Relaxed structures from a DFT study of O on C's site at the perfect 60° dislocation in C (Fd-3m)

They can include metastable forms and reference structures, such as a clean host or a free molecule. Learned potentials proposed many of the starting structures, and made any amorphous part.

The defect in the dipole's cell (C575O, net moment 2 μB), relaxed in r2SCAN:
576
Lattice="12.0139 -12.4428 -0.6618 14.2418 12.4428 0.4701 0 0 10.0687" pbc="T T T"
C 15.655 -0.227 -0.085
C 17.006 0.343 -0.107
C 12.983 -10.642 0.027
C 14.511 -10.135 0.045
C 10.176 -2.406 0.029
C 14.491 -2.339 0.015
C 11.551 -1.852 -0.011
C 15.915 -1.781 0.013
C 10.148 -10.104 0.062
C 10.251 -8.563 0.101
C 14.617 -8.582 0.077
C 11.711 -8.051 0.083
C 16.135 -8.086 0.109
C 11.745 -6.507 0.092
C 16.153 -6.5 0.114
C 8.882 -6.019 0.149
C 13.197 -5.984 0.082
C 8.87 -4.515 0.132
C 13.162 -4.431 0.064
C 17.616 -4.352 0.135
C 10.267 -3.954 0.081
C 14.602 -3.897 0.062
C 7.422 -2.126 0.142
C 7.446 -6.508 0.222
C 17.644 -5.967 0.154
C 19.116 -3.77 0.184
C 19.058 -2.133 0.163
C 7.205 -0.686 0.198
C 6.018 -4.052 0.327
C 20.802 -1.658 0.331
C 4.586 -4.482 0.394
C 6.042 -2.595 0.36
C 25.509 -0.262 0.435
C 21.112 -0.122 0.421
C 22.685 0.31 0.44
C 3.333 -1.871 0.523
C 22.927 1.859 0.549
C 3.574 -0.317 0.633
C 0.767 0.253 0.639
C 5.084 0.115 0.696
C 20.208 2.507 0.713
C 20.23 3.992 0.744
C 21.668 4.442 0.674
C 5.442 1.659 0.756
C 18.809 6.473 0.841
C 18.821 2.041 0.913
C 7.2 2.148 0.905
C 7.139 3.777 0.884
C 8.641 4.356 0.931
C 17.389 4.481 0.922
C 8.614 5.97 0.914
C 17.377 5.988 0.91
O 18.911 0.652 1.042
C 10.329 1.78 1.042
C 11.756 2.334 1.042
C 16.073 2.394 1.024
C 11.65 3.892 1
C 15.987 3.936 0.976
C 13.092 4.423 0.998
C 13.062 5.976 0.984
C 10.107 6.499 0.955
C 14.515 6.496 0.973
C 14.552 8.039 0.985
C 10.126 8.084 0.964
C 16.012 8.548 0.967
C 11.648 8.577 0.995
C 11.758 10.129 1.03
C 16.117 10.091 1.009
C 13.288 10.634 1.046
C 9.231 -0.343 1.145
C 10.583 0.221 1.129
C 14.694 1.843 1.065
C 13.713 -1.823 1.249
C 13.507 -0.263 1.175
C 17.779 -0.088 1.191
C 14.896 0.284 1.154
C 10.817 -10.629 1.298
C 12.306 -10.117 1.298
C 12.414 -8.569 1.331
C 13.902 -8.056 1.336
C 13.931 -6.499 1.343
C 10.998 -4.455 1.34
C 15.37 -4.402 1.339
C 12.415 -3.918 1.314
C 12.309 -2.363 1.266
C 16.733 -2.268 1.317
C 9.445 -1.923 1.284
C 18.219 -1.64 1.341
C 9.565 -8.035 1.381
C 9.595 -6.518 1.392
C 18.394 -6.499 1.438
C 11.026 -5.994 1.358
C 15.407 -5.977 1.357
C 8.166 -4.057 1.418
C 16.84 -3.845 1.361
C 8.13 -2.589 1.36
C 6.731 -6.014 1.521
C 6.737 -4.537 1.533
C 19.877 -4.309 1.476
C 21.411 -3.818 1.551
C 21.496 -2.245 1.591
C 23.097 -1.774 1.635
C 3.893 -3.949 1.69
C 3.962 -2.431 1.74
C 5.365 -2.017 1.703
C 23.343 -0.234 1.692
C 24.855 0.266 1.707
C 20.794 0.517 1.747
C 7.131 -0.627 1.898
C 5.664 -0.501 1.936
C 1.426 -0.276 1.889
C 2.947 0.223 1.913
C 20.877 1.977 1.901
C 22.298 2.422 1.853
C 22.369 3.93 1.896
C 3.179 1.767 1.964
C 4.773 2.238 2.011
C 4.853 3.816 2.042
C 6.382 4.312 2.11
C 19.525 4.493 2.051
C 19.528 5.977 2.061
C 7.865 6.501 2.147
C 8.035 1.681 2.227
C 18.156 2.476 2.226
C 9.418 3.853 2.219
C 18.111 3.99 2.168
C 10.885 4.403 2.241
C 15.255 4.444 2.237
C 10.852 5.976 2.226
C 15.232 5.982 2.222
C 12.33 6.494 2.241
C 16.665 6.503 2.185
C 16.698 8.021 2.201
C 8.339 0.148 2.302
C 12.532 1.817 2.326
C 16.814 1.898 2.3
C 9.516 2.283 2.259
C 13.937 2.356 2.308
C 13.837 3.91 2.263
C 12.363 8.05 2.252
C 13.852 8.56 2.256
C 13.966 10.108 2.292
C 15.456 10.618 2.292
C 11.343 -0.29 2.422
C 12.731 0.256 2.405
C 17.066 0.355 2.442
C 12.983 -10.642 2.545
C 14.494 -2.336 2.534
C 11.553 -1.852 2.51
C 15.923 -1.781 2.537
C 15.689 -0.227 2.461
C 10.158 -10.101 2.581
C 14.509 -10.134 2.562
C 10.256 -8.56 2.618
C 14.616 -8.581 2.594
C 16.135 -8.085 2.626
C 11.714 -8.049 2.6
C 11.746 -6.506 2.609
C 16.153 -6.5 2.63
C 13.198 -5.984 2.599
C 13.163 -4.43 2.581
C 10.269 -3.954 2.603
C 14.604 -3.896 2.579
C 10.178 -2.407 2.55
C 7.385 -2.047 2.571
C 7.451 -6.503 2.742
C 8.887 -6.018 2.675
C 17.644 -5.967 2.67
C 8.874 -4.52 2.66
C 17.616 -4.352 2.651
C 19.119 -3.769 2.696
C 19.058 -2.131 2.679
C 6.021 -4.032 2.838
C 4.588 -4.47 2.907
C 6.041 -2.556 2.861
C 20.834 -1.662 2.85
C 21.209 -0.132 2.946
C 3.341 -1.872 3.047
C 25.515 -0.262 2.954
C 22.736 0.306 2.987
C 22.943 1.862 3.07
C 3.6 -0.324 3.166
C 5.185 0.116 3.234
C 0.766 0.253 3.157
C 20.228 2.538 3.243
C 21.676 4.453 3.193
C 5.475 1.66 3.278
C 20.242 4.011 3.261
C 7.195 2.142 3.423
C 7.141 3.776 3.404
C 8.641 4.356 3.449
C 17.384 4.5 3.431
C 8.615 5.969 3.431
C 17.374 6 3.419
C 18.81 6.483 3.355
C 18.881 2.022 3.512
C 16.068 2.398 3.541
C 11.648 3.891 3.518
C 15.985 3.943 3.49
C 13.091 4.422 3.515
C 13.061 5.976 3.501
C 10.108 6.498 3.472
C 14.515 6.497 3.49
C 14.552 8.04 3.503
C 10.129 8.081 3.481
C 16.013 8.549 3.485
C 11.65 8.575 3.513
C 11.765 10.126 3.549
C 16.119 10.092 3.53
C 10.536 0.22 3.635
C 10.319 1.777 3.557
C 14.692 1.845 3.581
C 11.752 2.33 3.559
C 13.291 10.633 3.564
C 9.143 -0.363 3.653
C 13.508 -0.262 3.687
C 14.893 0.283 3.671
C 10.823 -10.628 3.82
C 12.308 -10.117 3.817
C 12.416 -8.569 3.849
C 12.416 -3.919 3.831
C 12.311 -2.364 3.783
C 16.733 -2.287 3.836
C 9.426 -1.908 3.793
C 13.713 -1.824 3.766
C 17.915 -0.158 3.784
C 13.902 -8.057 3.854
C 9.569 -8.036 3.899
C 9.598 -6.521 3.91
C 13.93 -6.5 3.861
C 11.028 -5.994 3.875
C 15.406 -5.98 3.875
C 11.001 -4.456 3.857
C 15.369 -4.407 3.857
C 8.148 -4.017 3.92
C 16.836 -3.854 3.879
C 8.094 -2.503 3.861
C 18.215 -1.684 3.87
C 18.394 -6.498 3.955
C 6.733 -6.002 4.034
C 6.734 -4.523 4.045
C 19.879 -4.309 3.994
C 21.415 -3.821 4.069
C 21.507 -2.251 4.108
C 3.901 -3.944 4.208
C 5.409 -2.009 4.228
C 23.108 -1.777 4.155
C 23.37 -0.233 4.221
C 24.868 0.265 4.233
C 20.629 0.49 4.189
C 19.142 0.605 4.177
C 3.983 -2.423 4.262
C 1.423 -0.276 4.402
C 2.937 0.223 4.422
C 20.904 2.005 4.406
C 22.31 2.419 4.369
C 22.373 3.934 4.413
C 5.76 -0.535 4.515
C 3.178 1.768 4.475
C 4.774 2.242 4.525
C 4.852 3.817 4.557
C 6.382 4.315 4.626
C 19.523 4.517 4.561
C 19.528 5.992 4.575
C 18.13 2.57 4.719
C 9.416 3.849 4.737
C 18.093 4.038 4.669
C 10.852 5.975 4.744
C 15.232 5.984 4.739
C 7.865 6.502 4.663
C 16.666 6.506 4.703
C 16.701 8.025 4.72
C 8.034 1.658 4.755
C 12.531 1.818 4.842
C 16.807 1.912 4.802
C 9.514 2.275 4.777
C 13.936 2.357 4.824
C 13.837 3.911 4.78
C 10.885 4.401 4.759
C 15.255 4.446 4.753
C 12.33 6.493 4.758
C 12.363 8.049 4.77
C 13.852 8.56 4.774
C 13.966 10.107 4.81
C 15.453 10.618 4.809
C 11.341 -0.29 4.931
C 8.391 0.105 4.891
C 12.729 0.256 4.913
C 17.021 0.336 4.94
C 11.551 -1.851 5.023
C 15.663 -0.228 4.959
C 12.986 -10.643 5.064
C 10.156 -10.102 5.1
C 14.512 -10.135 5.081
C 10.255 -8.561 5.136
C 14.617 -8.583 5.112
C 16.135 -8.086 5.143
C 11.713 -8.05 5.119
C 11.746 -6.507 5.127
C 16.152 -6.501 5.148
C 13.197 -5.984 5.116
C 13.163 -4.431 5.098
C 10.268 -3.951 5.115
C 14.602 -3.898 5.096
C 10.176 -2.405 5.063
C 14.492 -2.339 5.051
C 15.918 -1.785 5.05
C 8.886 -6.012 5.183
C 17.644 -5.969 5.188
C 8.873 -4.511 5.166
C 17.615 -4.357 5.169
C 19.118 -3.775 5.217
C 19.052 -2.152 5.195
C 7.423 -2.125 5.176
C 7.205 -0.685 5.232
C 7.453 -6.494 5.256
C 4.586 -4.476 5.428
C 6.019 -4.049 5.361
C 6.043 -2.592 5.394
C 20.835 -1.663 5.358
C 21.194 -0.122 5.425
C 25.519 -0.263 5.478
C 22.71 0.309 5.485
C 3.333 -1.871 5.558
C 22.94 1.86 5.586
C 3.574 -0.318 5.668
C 5.084 0.115 5.731
C 0.772 0.252 5.679
C 20.222 2.58 5.735
C 21.677 4.464 5.706
C 5.442 1.659 5.79
C 20.243 4.036 5.769
C 19.055 0.671 5.896
C 7.199 2.148 5.939
C 18.838 2.114 5.932
C 7.139 3.777 5.918
C 8.615 5.969 5.949
C 17.372 6.002 5.943
C 18.807 6.482 5.875
C 11.65 3.893 6.035
C 15.984 3.944 6.008
C 8.641 4.356 5.965
C 13.091 4.424 6.032
C 17.382 4.505 5.953
C 13.062 5.977 6.018
C 10.108 6.497 5.99
C 14.515 6.497 6.008
C 14.552 8.04 6.021
C 10.129 8.08 6
C 16.012 8.549 6.003
C 11.651 8.574 6.032
C 16.117 10.091 6.044
C 10.329 1.781 6.077
C 14.692 1.845 6.098
C 11.755 2.334 6.077
C 16.069 2.398 6.054
C 11.765 10.124 6.07
C 13.293 10.632 6.085
C 9.231 -0.342 6.179
C 13.506 -0.262 6.207
C 17.856 -0.111 6.229
C 10.582 0.222 6.164
C 14.894 0.284 6.187
C 10.817 -10.629 6.337
C 12.306 -10.117 6.335
C 12.415 -3.919 6.349
C 12.309 -2.363 6.301
C 9.446 -1.922 6.319
C 13.712 -1.824 6.283
C 12.414 -8.569 6.366
C 13.901 -8.057 6.371
C 9.562 -8.037 6.415
C 9.594 -6.518 6.427
C 13.93 -6.5 6.378
C 11.026 -5.994 6.392
C 15.406 -5.979 6.392
C 10.998 -4.455 6.374
C 15.37 -4.405 6.374
C 16.838 -3.851 6.396
C 8.13 -2.587 6.394
C 16.735 -2.278 6.352
C 18.216 -1.661 6.374
C 18.394 -6.5 6.473
C 19.877 -4.313 6.511
C 8.167 -4.054 6.453
C 6.732 -6.007 6.556
C 6.738 -4.532 6.568
C 21.41 -3.82 6.585
C 21.494 -2.246 6.623
C 20.513 0.523 6.63
C 3.893 -3.948 6.726
C 5.365 -2.017 6.738
C 23.094 -1.775 6.672
C 23.336 -0.233 6.73
C 24.854 0.266 6.748
C 3.962 -2.43 6.776
C 7.131 -0.627 6.933
C 1.428 -0.277 6.927
C 2.948 0.223 6.949
C 20.858 1.999 6.903
C 22.285 2.41 6.875
C 22.363 3.93 6.926
C 5.664 -0.501 6.971
C 3.18 1.766 6.999
C 4.773 2.238 7.046
C 4.853 3.815 7.076
C 6.382 4.312 7.144
C 19.525 4.513 7.08
C 19.527 5.988 7.095
C 18.149 2.521 7.221
C 18.103 4.015 7.189
C 7.865 6.5 7.181
C 16.664 6.505 7.223
C 16.698 8.022 7.239
C 8.339 0.148 7.337
C 8.035 1.681 7.261
C 16.816 1.907 7.316
C 9.515 2.283 7.293
C 13.935 2.357 7.341
C 9.418 3.853 7.254
C 13.836 3.911 7.297
C 10.885 4.403 7.276
C 15.254 4.446 7.271
C 10.853 5.975 7.262
C 15.232 5.983 7.257
C 12.33 6.493 7.276
C 12.363 8.049 7.288
C 13.853 8.559 7.293
C 13.967 10.107 7.33
C 15.457 10.618 7.329
C 12.729 0.255 7.438
C 17.069 0.357 7.448
C 12.531 1.818 7.36
C 11.552 -1.852 7.545
C 11.342 -0.29 7.456
C 15.689 -0.224 7.475
C 12.982 -10.642 7.58
C 10.145 -10.104 7.613
C 14.509 -10.134 7.597
C 14.616 -8.582 7.629
C 11.71 -8.051 7.635
C 11.745 -6.508 7.644
C 13.197 -5.985 7.633
C 13.163 -4.43 7.615
C 10.269 -3.955 7.638
C 14.604 -3.896 7.613
C 10.178 -2.407 7.585
C 14.494 -2.336 7.567
C 7.385 -2.047 7.607
C 15.924 -1.78 7.566
C 10.249 -8.563 7.652
C 16.135 -8.085 7.66
C 16.152 -6.5 7.665
C 8.886 -6.019 7.709
C 17.643 -5.968 7.705
C 8.873 -4.52 7.694
C 17.615 -4.355 7.685
C 19.115 -3.773 7.732
C 19.057 -2.141 7.71
C 7.451 -6.503 7.776
C 4.588 -4.472 7.944
C 6.021 -4.032 7.874
C 6.04 -2.557 7.897
C 20.794 -1.661 7.869
C 21.089 -0.124 7.925
C 25.509 -0.262 7.99
C 22.667 0.314 7.986
C 3.341 -1.872 8.082
C 22.919 1.857 8.096
C 3.601 -0.324 8.202
C 0.764 0.253 8.193
C 21.673 4.454 8.225
C 5.186 0.115 8.269
C 5.476 1.66 8.313
C 20.223 2.555 8.251
C 20.241 4.019 8.288
C 18.867 2.048 8.441
C 7.141 3.776 8.439
C 18.81 6.48 8.393
C 7.195 2.142 8.457
C 15.985 3.941 8.523
C 8.641 4.356 8.483
C 17.386 4.495 8.466
C 8.614 5.969 8.466
C 13.061 5.976 8.536
C 17.375 5.997 8.459
C 10.107 6.499 8.508
C 14.515 6.496 8.526
C 14.553 8.039 8.539
C 10.126 8.083 8.516
C 16.013 8.548 8.522
C 11.648 8.576 8.548
C 10.319 1.777 8.592
C 14.692 1.845 8.611
C 11.752 2.33 8.594
C 16.068 2.398 8.567
C 11.649 3.891 8.552
C 13.091 4.422 8.55
C 11.758 10.127 8.585
C 16.12 10.091 8.566
C 13.287 10.633 8.6
C 9.143 -0.364 8.688
C 13.508 -0.262 8.717
C 10.536 0.22 8.669
C 14.893 0.284 8.696
C 19.092 0.638 8.746
C 12.303 -10.117 8.85
C 12.31 -2.364 8.817
C 9.426 -1.909 8.827
C 13.713 -1.824 8.799
C 17.88 -0.134 8.778
C 10.812 -10.629 8.85
C 12.413 -8.57 8.883
C 13.901 -8.057 8.888
C 9.561 -8.042 8.933
C 9.594 -6.525 8.945
C 13.93 -6.5 8.895
C 11.026 -5.997 8.91
C 15.406 -5.979 8.909
C 11 -4.457 8.892
C 15.369 -4.406 8.891
C 12.416 -3.919 8.866
C 16.837 -3.851 8.913
C 8.093 -2.505 8.895
C 16.734 -2.281 8.869
C 18.215 -1.67 8.897
C 18.393 -6.498 8.99
C 19.876 -4.308 9.028
C 8.147 -4.019 8.955
C 6.731 -6.009 9.07
C 6.733 -4.528 9.081
C 21.407 -3.814 9.102
C 21.486 -2.237 9.14
C 3.901 -3.946 9.244
C 23.086 -1.772 9.185
C 23.319 -0.232 9.236
C 20.516 0.509 9.222
C 3.983 -2.425 9.297
C 5.409 -2.01 9.263
C 24.846 0.267 9.257
C 1.422 -0.276 9.436
C 20.863 1.987 9.434
C 22.283 2.406 9.398
C 22.361 3.923 9.445
C 5.76 -0.535 9.55
C 2.937 0.223 9.457
C 3.178 1.768 9.51
C 4.774 2.242 9.559
C 4.852 3.817 9.592
C 19.524 4.497 9.599
C 19.528 5.979 9.614
C 18.134 2.517 9.737
C 18.101 4.007 9.705
C 6.382 4.315 9.661
C 7.864 6.502 9.699
C 16.668 6.5 9.74
C 8.034 1.658 9.79
C 16.8 1.903 9.828
C 9.514 2.274 9.812
C 9.416 3.849 9.771
C 13.838 3.91 9.815
C 10.884 4.401 9.793
C 15.257 4.443 9.788
C 10.851 5.975 9.779
C 15.234 5.981 9.775
C 12.329 6.493 9.793
C 12.362 8.049 9.804
C 16.702 8.021 9.756
C 13.851 8.56 9.809
C 13.964 10.107 9.844
C 15.452 10.618 9.843
C 8.391 0.104 9.925
C 12.731 0.256 9.947
C 12.532 1.817 9.876
C 13.938 2.356 9.858
C 11.342 -0.291 9.965
